DFT results

GGA-PBEsol predicts that Nb (Im-3m) (+1.5% uniaxial strain along [001], other dimensions held) has a resistivity times mean free path, ρλ (in the basal plane) of 3.856 10⁻¹⁶ Ω m², a resistivity times mean free path, ρλ (along c) of 3.925 10⁻¹⁶ Ω m², an energy relative to the unstrained cell of 3.367 meV/atom and a uniaxial stress, positive in tension of 3.816 GPa.
GGA-PBEsol gives CuNbRu (P63/mmc, #194) a resistivity times mean free path, ρλ (in the basal plane) of 15.52 10⁻¹⁶ Ω m², a resistivity times mean free path, ρλ (along c) of 11.36 10⁻¹⁶ Ω m², a Poisson's ratio (Hill average) of 0.367, a longitudinal speed of sound in a polycrystal of 5.708 km/s, a transverse speed of sound in a polycrystal of 2.613 km/s and an elastic Debye temperature of 363.4 K.
GGA-PBEsol predicts that CuHfNbTi (P4mm, #99) (in the unit cell of HfTiNbAu) has a resistivity times mean free path, ρλ (in the basal plane) of 6.900 10⁻¹⁶ Ω m² and a resistivity times mean free path, ρλ (along c) of 12.55 10⁻¹⁶ Ω m².
GGA-PBEsol predicts that HfWNbC3 (I4mm) has a resistivity times mean free path, ρλ (in the basal plane) of 8.039 10⁻¹⁶ Ω m², a resistivity times mean free path, ρλ (along c) of 7.956 10⁻¹⁶ Ω m², a Poisson's ratio (Hill average) of 0.231, a longitudinal speed of sound in a polycrystal of 6.926 km/s, a transverse speed of sound in a polycrystal of 4.096 km/s and an elastic Debye temperature of 606.3 K.
r²SCAN predicts that LaCuSi (P-6m2) has a resistivity times mean free path, ρλ (in the basal plane) of 24.56 10⁻¹⁶ Ω m² and a resistivity times mean free path, ρλ (along c) of 40.51 10⁻¹⁶ Ω m².
MS0 predicts that beta-Sn (I41/amd) has a resistivity times mean free path, ρλ (in the basal plane) of 8.169 10⁻¹⁶ Ω m² and a resistivity times mean free path, ρλ (along c) of 9.184 10⁻¹⁶ Ω m².
GGA-PBEsol gives trigonal BaSi2 (P-3m1) (+1.5% biaxial strain in the (0001) plane) a resistivity times mean free path, ρλ (in the basal plane) of 16.81 10⁻¹⁶ Ω m², a resistivity times mean free path, ρλ (along c) of 25.95 10⁻¹⁶ Ω m², an energy relative to the unstrained cell of 4.229 meV/atom and a mean in-plane stress, positive in tension of 1.672 GPa.
r²SCAN predicts that AgCuHfTi (P4mm, #99) has a resistivity times mean free path, ρλ (in the basal plane) of 11.36 10⁻¹⁶ Ω m² and a resistivity times mean free path, ρλ (along c) of 17.52 10⁻¹⁶ Ω m².
GGA-PBEsol predicts that ordered Zn0.25Mg0.75 (P-6m2, #187) has a resistivity times mean free path, ρλ (in the basal plane) of 10.10 10⁻¹⁶ Ω m² and a resistivity times mean free path, ρλ (along c) of 9.331 10⁻¹⁶ Ω m².
GGA-PBEsol gives LaScSbTe (R3m) (on the lattice of LaYSbTe) a resistivity times mean free path, ρλ (in the basal plane) of 22.07 10⁻¹⁶ Ω m² and a resistivity times mean free path, ρλ (along c) of 18.74 10⁻¹⁶ Ω m².
GGA-PBEsol predicts that BInTaTi2 (P4/mmm, #123) has a resistivity times mean free path, ρλ (in the basal plane) of 16.77 10⁻¹⁶ Ω m², a resistivity times mean free path, ρλ (along c) of 14.55 10⁻¹⁶ Ω m², a Poisson's ratio (Hill average) of 0.259, a longitudinal speed of sound in a polycrystal of 5.693 km/s, a transverse speed of sound in a polycrystal of 3.249 km/s and an elastic Debye temperature of 426.9 K.
GGA-PBEsol predicts that InNbZr (I4mm, #107) has a resistivity times mean free path, ρλ (in the basal plane) of 14.43 10⁻¹⁶ Ω m² and a resistivity times mean free path, ρλ (along c) of 8.584 10⁻¹⁶ Ω m².
GGA-PBEsol predicts that InNbZr2 (P4/mmm, #123) has a resistivity times mean free path, ρλ (in the basal plane) of 8.617 10⁻¹⁶ Ω m², a Poisson's ratio (Hill average) of 0.324, a longitudinal speed of sound in a polycrystal of 4.730 km/s, a transverse speed of sound in a polycrystal of 2.412 km/s and an elastic Debye temperature of 293.6 K.
OFR2 gives IrRu (P-6m2, #187) a resistivity times mean free path, ρλ (in the basal plane) of 5.063 10⁻¹⁶ Ω m² and a resistivity times mean free path, ρλ (along c) of 4.793 10⁻¹⁶ Ω m².
r²SCAN predicts that Hf2InN (R3m, #160) has a resistivity times mean free path, ρλ (in the basal plane) of 15.28 10⁻¹⁶ Ω m², a resistivity times mean free path, ρλ (along c) of 23.24 10⁻¹⁶ Ω m² and an energy relative to the P63/mmc structure of 12.65 meV/atom.
GGA-PBEsol predicts that Al2CuRu (R3m, #160) has a resistivity times mean free path, ρλ (in the basal plane) of 10.60 10⁻¹⁶ Ω m², a resistivity times mean free path, ρλ (along c) of 8.197 10⁻¹⁶ Ω m², a Poisson's ratio (Hill average) of 0.310, a longitudinal speed of sound in a polycrystal of 5.972 km/s, a transverse speed of sound in a polycrystal of 3.132 km/s and an elastic Debye temperature of 436.1 K.
GGA-PBEsol gives ScIr2Al3 (P6/mmm) a resistivity times mean free path, ρλ (in the basal plane) of 14.15 10⁻¹⁶ Ω m², a resistivity times mean free path, ρλ (along c) of 8.248 10⁻¹⁶ Ω m², a Poisson's ratio (Hill average) of 0.281, a longitudinal speed of sound in a polycrystal of 5.537 km/s, a transverse speed of sound in a polycrystal of 3.057 km/s and an elastic Debye temperature of 401.9 K.
GGA-PBEsol predicts that Y2ZnZr (P4mm, #99) (in the unit cell of Sc2ZrZn) has a resistivity times mean free path, ρλ (in the basal plane) of 9.995 10⁻¹⁶ Ω m² and a resistivity times mean free path, ρλ (along c) of 19.06 10⁻¹⁶ Ω m².
r²SCAN predicts that Ir2MoV (P4/mmm, #123) has a resistivity times mean free path, ρλ (in the basal plane) of 5.313 10⁻¹⁶ Ω m² and a resistivity times mean free path, ρλ (along c) of 8.289 10⁻¹⁶ Ω m².
MGGAC predicts that face-centered cubic Ir (uniaxially strained by -2.25% along [111], zero transverse strain) has a resistivity times mean free path, ρλ (in the basal plane) of 3.703 10⁻¹⁶ Ω m² and a resistivity times mean free path, ρλ (along c) of 3.839 10⁻¹⁶ Ω m².
vdW-DF-cx gives CsCl-type AlRu (uniaxially strained by -4.5% along [111], zero transverse strain) a resistivity times mean free path, ρλ (in the basal plane) of 5.474 10⁻¹⁶ Ω m², a resistivity times mean free path, ρλ (along c) of 5.410 10⁻¹⁶ Ω m², an energy relative to the unstrained cell of 38.95 meV/atom and a uniaxial stress, positive in tension of -22.44 GPa.
GGA-PBEsol gives tetragonal Ni3Ta a resistivity times mean free path, ρλ (in the basal plane) of 12.16 10⁻¹⁶ Ω m² and a resistivity times mean free path, ρλ (along c) of 15.69 10⁻¹⁶ Ω m².
GGA-PBEsol gives BaCuGe (P63/mmc, #194) a resistivity times mean free path, ρλ (in the basal plane) of 10.97 10⁻¹⁶ Ω m², a resistivity times mean free path, ρλ (along c) of 33.59 10⁻¹⁶ Ω m², a Poisson's ratio (Hill average) of 0.327, a longitudinal speed of sound in a polycrystal of 3.627 km/s, a transverse speed of sound in a polycrystal of 1.838 km/s and an elastic Debye temperature of 209.7 K.
GGA-PBEsol gives Mg3Pd2Sr (P6/mmm, #191) a resistivity times mean free path, ρλ (in the basal plane) of 17.30 10⁻¹⁶ Ω m², a resistivity times mean free path, ρλ (along c) of 9.468 10⁻¹⁶ Ω m², a Poisson's ratio (Hill average) of 0.285, a longitudinal speed of sound in a polycrystal of 4.463 km/s, a transverse speed of sound in a polycrystal of 2.449 km/s and an elastic Debye temperature of 292.4 K.
GGA-PBEsol predicts that Ba4PSi (P4/mmm, #123) has a resistivity times mean free path, ρλ (in the basal plane) of 35.01 10⁻¹⁶ Ω m², a resistivity times mean free path, ρλ (along c) of 36.54 10⁻¹⁶ Ω m², a Poisson's ratio (Hill average) of 0.337, a longitudinal speed of sound in a polycrystal of 3.038 km/s, a transverse speed of sound in a polycrystal of 1.505 km/s and an elastic Debye temperature of 149.7 K.
GGA-PBEsol gives PdRh2Zn3 (P4/mmm, #123) a resistivity times mean free path, ρλ (in the basal plane) of 10.08 10⁻¹⁶ Ω m², a resistivity times mean free path, ρλ (along c) of 13.98 10⁻¹⁶ Ω m², a Poisson's ratio (Hill average) of 0.319, a longitudinal speed of sound in a polycrystal of 5.256 km/s, a transverse speed of sound in a polycrystal of 2.708 km/s and an elastic Debye temperature of 381.1 K.
r²SCAN gives CuPt2Si (P4/mmm, #123) (in the unit cell of Rh2CuSi) a resistivity times mean free path, ρλ (in the basal plane) of 9.847 10⁻¹⁶ Ω m² and a resistivity times mean free path, ρλ (along c) of 9.194 10⁻¹⁶ Ω m².
r²SCAN predicts that NiRuSi2 (P4mm, #99) has a resistivity times mean free path, ρλ (in the basal plane) of 22.76 10⁻¹⁶ Ω m² and a resistivity times mean free path, ρλ (along c) of 19.66 10⁻¹⁶ Ω m².
GGA-PBEsol gives Be2Ta (P6/mmm) a resistivity times mean free path, ρλ (in the basal plane) of 21.09 10⁻¹⁶ Ω m² and a resistivity times mean free path, ρλ (along c) of 6.410 10⁻¹⁶ Ω m².
GGA-PBEsol predicts that PScZr (P4/nmm, #129) has a resistivity times mean free path, ρλ (in the basal plane) of 10.96 10⁻¹⁶ Ω m², a resistivity times mean free path, ρλ (along c) of 21.05 10⁻¹⁶ Ω m², a Poisson's ratio (Hill average) of 0.288, a longitudinal speed of sound in a polycrystal of 6.105 km/s, a transverse speed of sound in a polycrystal of 3.329 km/s and an elastic Debye temperature of 418.7 K.
r²SCAN predicts that CMgTa2 (R-3m, #166) has a resistivity times mean free path, ρλ (in the basal plane) of 28.12 10⁻¹⁶ Ω m² and a resistivity times mean free path, ρλ (along c) of 27.21 10⁻¹⁶ Ω m².
GGA-PBEsol gives Au5Se (P-62m, #189) a resistivity times mean free path, ρλ (in the basal plane) of 40.90 10⁻¹⁶ Ω m², a resistivity times mean free path, ρλ (along c) of 14.32 10⁻¹⁶ Ω m², a Poisson's ratio (Hill average) of 0.429, a longitudinal speed of sound in a polycrystal of 3.261 km/s, a transverse speed of sound in a polycrystal of 1.151 km/s and an elastic Debye temperature of 150.2 K.